formula	space group	case	theory	DOS within ~0.4 eV of EF [states/eV per atom]
orthorhombic La2AgAuGa4	Amm2	-	vdW-DF2	0.541
rhombohedral V7Zn	R-3m	neutral vanadium-site vacancy (next to 7 V and 1 Zn), 32-atom supercell	HSE06 hybrid DFT	0.803